| Formula | Space group | Case | Functional | Remark | Result |
|---|---|---|---|---|---|
| tetragonal moly disilicide | I4/mmm | S_Si | RPBE | not checked against measurements | formation energy above that of the most favorable S site, at the Mo-rich extreme where the formation energy of a native defect falls to zero 0.00 eV; formation energy above that of the most favorable S site, at the Si-rich extreme where the formation energy of a native defect falls to zero 1.06 eV; E_f − E_f,min for S sites at mid-range chemical potentials 0.00 eV |
| cubic copper | Fm3̄m | Sᵢ | RPBE | not checked against measurements; may not be converged with the cell's size | ΔE_f relative to the most stable S site 1.60 eV |
| cubic cobalt disilicide | Fm3̄m | S_Si | RPBE | not checked against measurements | formation energy above that of the most favorable S site, at the Co-rich extreme where the formation energy of a native defect falls to zero 0.00 eV; formation energy above that of the most favorable S site, at the Si-rich extreme where the formation energy of a native defect falls to zero 0.69 eV; E_f − E_f,min for S sites at mid-range chemical potentials 0.01 eV |